First-principles data

Calculations on an O atom (bonded to 2 Ga and 1 Zn at 1.83 to 1.98 Å) in amorphous Ga-Zn oxide (Ga:Zn = 2:1) (defect-free, quenched sample 4) with r2SCAN with semicore states (remark: such values missed their lab check; a learned potential made the glass) yield a C_Q(¹⁷O) of 4.92 MHz.
With HSE06 on r2SCAN geometries, we obtain for an O atom (neighbours Zn at 1.99 Å (which has 4 O), Zn at 1.99 Å (3 O), Zn at 2.01 Å (4 O), In at 2.29 Å (6 O); 2.37 Å from the defect) at an O vacancy holding two H (charge 0; as two H on metals; the missing O was bonded to 4 Zn; nearest metals Zn at 1.9 Å, Zn at 1.9 Å, Zn at 1.9 Å, Zn at 2.2 Å and Ga at 3.5 Å) in amorphous In-Ga-Zn oxide (In:Ga:Zn = 5:1:6) (remark: such values missed their lab check; a learned potential made the glass) a C_Q(¹⁷O) of -2.08 MHz and an EFG tensor asymmetry of 0.43.
With LAK on r2SCAN geometries, we obtain for an O atom (bonded to 1 In and 2 Zn at 1.93 to 2.02 Å) in amorphous In-Zn oxide (In:Zn = 1:3) (defect-free, quenched sample 6) (remark: such values missed their lab check; a learned potential made the glass) a C_Q(¹⁷O) of 2.11 MHz.
Calculations on an O atom (bonded to 1 In and 2 Ga; 3.48 Å from the defect) at an O vacancy (charge +2; the missing O was bonded to 2 Ga and 1 Zn; nearest metals Ga at 2.0 Å, Ga at 2.3 Å, Ga at 2.6 Å, Zn at 2.7 Å and In at 3.4 Å) in amorphous 1:4:1 indium-gallium-zinc oxide with r²SCAN (remark: such values missed their lab check; a learned potential made the glass; includes a lasting rearrangement of the glass) yield a C_Q(¹⁷O) of 5.48 MHz and an EFG tensor asymmetry of 0.08.
With HSE06 on r2SCAN geometries, we obtain for an O atom (bonded to 2 Ga and 1 Zn; 3.03 Å from the defect) at an O vacancy with one H 2.5 Å away (charge -1; as H on metal; the missing O was bonded to 1 Ga and 2 Zn; the metals nearest to the vacant site are Ga at 1.6 Å, Zn at 1.7 Å, Zn at 2.2 Å, Ga at 2.9 Å and Ga at 3.3 Å) in amorphous Ga-Zn oxide (Ga:Zn = 1:1) (remark: such values missed their lab check; a learned potential made the glass; metals trap two of the electrons) a C_Q(¹⁷O) of 5.44 MHz.
With LAK on r2SCAN geometries, we obtain for an O atom (bonded to 4 In; 3.90 Å from the defect) at an O vacancy (charge +2; the missing O was bonded to 3 In; nearest metals In at 2.1 Å, In at 2.1 Å, In at 2.7 Å, Zn at 3.0 Å and In at 3.8 Å) in amorphous In-Zn-O with In:Zn = 5:1 (remark: such values missed their lab check; a learned potential made the glass) a C_Q(¹⁷O) of 2.16 MHz.
Calculations on an O atom (bonded to 4 Zn at 1.93 to 2.07 Å) in amorphous 1:3:6 indium-gallium-zinc oxide (defect-free, quenched sample 8) with r2SCAN with semicore states (remark: such values missed their lab check; a learned potential made the glass) yield a C_Q(¹⁷O) of 1.00 MHz.
Calculations on an O atom (bonded to 4 In; 2.56 Å from the defect) at interstitial H (charge -1; as H on metal; nearest metals In at 2.0 Å, In at 2.1 Å, In at 2.4 Å, In at 2.8 Å and In at 3.3 Å) in non-crystalline In2O3 with LAK on r2SCAN geometries (remark: such values missed their lab check; a learned potential made the glass; usually not the lowest form at this charge) yield a C_Q(¹⁷O) of 2.07 MHz.
Calculations on an O atom (bonded to 3 Ga; 2.74 Å from the defect) at an O vacancy holding one H (charge -1; as H on metal; the missing O was bonded to 3 Ga; nearest metals Ga at 2.0 Å, Ga at 2.0 Å, Ga at 2.6 Å, Ga at 2.7 Å and Ga at 3.0 Å) in non-crystalline Ga2O3 with HSE06 on r2SCAN geometries (remark: such values missed their lab check; a learned potential made the glass; metals trap two of the electrons) yield a C_Q(¹⁷O) of 5.65 MHz.
Calculations on an O atom (bonded to 4 Zn; 3.21 Å from the defect) at an O vacancy holding one H (charge -1; as H on metal; the missing O was bonded to 2 Ga and 1 Zn; nearest metals Ga at 1.6 Å, Zn at 2.0 Å, Ga at 2.9 Å, Zn at 3.0 Å and Zn at 3.3 Å) in amorphous Ga-Zn-O with Ga:Zn = 1:5 with LAK on r2SCAN geometries (remark: such values missed their lab check; a learned potential made the glass; metals trap two of the electrons, and in HSE06 such forms are almost never as stable as charge +1) yield a C_Q(¹⁷O) of -2.23 MHz.
Calculations on an O atom (bonded to 2 In and 2 Ga; 2.40 Å from the defect) at an O vacancy with one H 2.7 Å away (charge -1; as H on metal; the missing O was bonded to 1 In and 2 Ga; the metals nearest to the vacant site are Ga at 0.8 Å, In at 2.3 Å, Ga at 2.8 Å, Ga at 3.2 Å and Ga at 3.5 Å) in amorphous In-Ga oxide (In:Ga = 1:2) with LAK on r2SCAN geometries (remark: such values missed their lab check; a learned potential made the glass; metals trap two of the electrons, and in HSE06 such forms are almost never as stable as charge +1) yield a C_Q(¹⁷O) of 2.35 MHz.
With r²SCAN, we obtain for an O atom (bonded to 4 Zn; 3.76 Å from the defect) at interstitial H (charge +1; as a hydroxyl; nearest metals Zn at 2.3 Å, Zn at 2.4 Å, In at 2.5 Å, In at 2.7 Å and Zn at 2.9 Å) in amorphous In-Zn oxide (In:Zn = 1:5) (remark: such values missed their lab check; a learned potential made the glass) a C_Q(¹⁷O) of -1.88 MHz and an EFG tensor asymmetry of 0.40.
With LAK on r2SCAN geometries, we obtain for an O atom (bonded to 1 In and 3 Zn; 3.21 Å from the defect) at interstitial H (charge -1; as a hydroxyl; nearest metals Zn at 2.7 Å, In at 2.7 Å, Zn at 2.8 Å, Zn at 3.1 Å and Zn at 3.1 Å) in amorphous In-Zn-O with In:Zn = 1:2 (remark: such values missed their lab check; a learned potential made the glass; it may ionize in a larger cell; metals trap two of the electrons, and in HSE06 such forms are almost never as stable as charge +1; includes a lasting rearrangement of the glass) a C_Q(¹⁷O) of -1.70 MHz.
With r²SCAN, we obtain for an O atom (bonded to 2 In and 1 Ga; 3.89 Å from the defect) at an O vacancy with one H 2.6 Å away (charge -1; as H on metal; the missing O was bonded to 3 In; the metals nearest to the vacant site are In at 1.7 Å, In at 1.8 Å, In at 2.3 Å, In at 3.1 Å and Ga at 3.4 Å) in amorphous 2:1:1 indium-gallium-zinc oxide (remark: such values missed their lab check; a learned potential made the glass; it may ionize in a larger cell; metals trap two of the electrons, and in HSE06 such forms are almost never as stable as charge +1) a C_Q(¹⁷O) of 3.68 MHz and an EFG tensor asymmetry of 0.81.
Calculations on an O atom (bonded to 3 In and 1 Zn; 3.44 Å from the defect) at an O vacancy (charge +2; the missing O was bonded to 4 In; nearest metals In at 2.2 Å, In at 2.3 Å, In at 2.4 Å, In at 2.8 Å and Zn at 3.2 Å) in amorphous In-Zn-O with In:Zn = 1:1 with HSE06 on r2SCAN geometries (remark: such values missed their lab check; a learned potential made the glass; the sign means little, as η is near 1) yield a C_Q(¹⁷O) of 2.26 MHz.
With r²SCAN, we obtain for an O atom (bonded to 1 In and 2 Ga; 3.81 Å from the defect) at an O vacancy with one H 2.3 Å away (charge -1; as H on metal; the missing O was bonded to 3 In; the metals nearest to the vacant site are In at 1.5 Å, In at 1.9 Å, In at 2.3 Å, In at 3.1 Å and In at 3.5 Å) in amorphous 10:1:1 indium-gallium-zinc oxide (remark: such values missed their lab check; a learned potential made the glass; it may ionize in a larger cell; metals trap two of the electrons, and in HSE06 such forms are almost never as stable as charge +1) a C_Q(¹⁷O) of 5.30 MHz and an EFG tensor asymmetry of 0.59.